{"compound": "elemental silicon (Si)", "system": "Tc_Si, charge +1, spin 1, about Td symmetry, nucleus: Si with 3 Si at 2.36 Å and 1 Tc at 2.42 Å, 2.42 Å from the atom with the most spin, mean of 4 alike", "method": "r2SCAN on HSE06 geometries", "remark": "not fully relaxed; the isotropic part lacks core polarization", "²⁹Si Fermi contact term [MHz]": 25.6, "axial component b of the ²⁹Si hyperfine tensor (A∥ = a + 2b) [MHz]": 1.45}
{"compound": "bare Ru(0001)", "system": "ordered monolayer of the thiol C4H10S (R-SH → RS* + ½ H2, R = butyl), 3.97 molecules per nm², 1 per cell", "method": "r2SCAN+rVV10 on rev-vdW-DF2 geometries", "remark": "not checked against measurements", "average reaction energy per adsorbate (uncoated surface and gas as reference, negative = favourable) [eV]": -2.57, "work function Φ of the uncoated substrate [eV]": 5.17}